ionizing collision of an electron with a free RhO(OH) molecule producing Rh(OH) + O⁺ + 2e by r²SCAN-D4//ωB97X-D3(BJ) (remark: not checked against measurements) → 0 K thermochemical limit for the reaction 18.33 eV
interface-adjacent O vacancy in the SiO2/4H-SiC(11-20) heterostructure, 4.0 Å into the amorphous SiO2 from interface 2, at a site bonded to 2 Si, Fermi level at the VBM of 4H-SiC, against O2 molecules by HSE (remark: one site in one model; not checked against measurements) → formation energy, charge state 0 5.67 eV
a-In–Ga–Zn–O with cation ratio In:Ga:Zn = 5:1:3, O atom (bonded to 3 In and 1 Zn; 2.79 Å from the defect) at an O vacancy (charge 0; the missing O was bonded to 3 In and 1 Zn; nearest metals Zn at 1.6 Å, In at 2.0 Å, In at 2.2 Å, In at 2.4 Å and In at 3.6 Å) by r²SCAN (remark: such values missed their lab check; a learned potential made the glass; it may ionize in a larger cell) → ¹⁷O quadrupolar coupling constant C_Q -1.80 MHz, electric field gradient asymmetry parameter 0.87
gas-phase dissociative ionization e⁻ + Rh(acac)2 → Rh(acac) + acac⁺ (rearranged) + 2 e⁻, acac: acetylacetonato by ωB97M-V//ωB97X-D3(BJ) (remark: not checked against measurements; a ground state's spin is unsure; spin-contaminated) → 0 K thermochemical limit for the reaction 12.22 eV
bare Rh(111), surface Rh atom (bonded to 9 Rh, and to O of the adsorbate; 0.1 Å above the adsorbate-free surface's top heavy atom; one of 6 alike) beside reacted O3 (split into O (on Rh) and O2 (on Rh)), coverage 1.01 per nm² by r²SCAN on r²SCAN+rVV10 geometries (remark: other products may be lower) → ground-state Bader charge of Rh 0.16 e, Bader charge on core-ionised Rh, counting the hole's positive charge 0.03 e, range of initial-state Rh 3d5/2 core-level shifts among like atoms (max − min) 0.30 eV
hexagonal SiC (4H, P6₃mc) containing 7.6×10²⁰ B atoms/cm³ in place of 1.56% of the Si atoms, periodic array of neutral dopants, site beside 4 C (hexagonal), at the undoped r2SCAN lattice, site symmetry 3m, no spin-orbit coupling by r²SCAN (remark: the same calculation in HSE06 missed its lab check; another form is close in energy, and other methods may prefer it) → calculated doped-minus-undoped band gap difference using the host-like band edges -0.035 eV
aqueous cleavage of the B-O bond of B(OH)2-OSi(OH)3 (a cluster model of borosilicate glass) by HF with acetic acid, 3 further explicit waters, etchant at 1 mol/L, its parts already together, associative path by ωB97M-V/SMD//B3LYP-D4 (remark: this method missed its lab check) → ΔG of the reactant complex vs. separated reactants (25 °C) 12.5 kJ mol⁻¹, Gibbs energy of activation Δ‡G for TS1 measured from the isolated reactants (formation of the B-F bond, 25 °C) 40.4 kJ mol⁻¹, relative free energy ΔG of the adduct IM1 at 25 °C (separated reactants taken as zero) 20.8 kJ mol⁻¹, free energy of intermediate 2 (an adduct) with respect to the isolated reactants at 25 °C 5.7 kJ mol⁻¹, G(TS3, 2 H transfers) − ΣG(isolated reactants) at 25 °C 24.7 kJ mol⁻¹, Int3 adduct free energy vs. free reactants (25 °C) 24.7 kJ mol⁻¹
reaction NbH3(cyclo[CCHCHCHCH])(Cp)* → NbH3(Cp)* + cyclo[CCHCHCHCH]* on Si-terminated NbSi2(10-12) by r²SCAN+rVV10//rev-vdW-DF2 (remark: the same calculation in rev-vdW-DF2 missed its lab check) → activation barrier relative to the adsorbed reactant 1.38 eV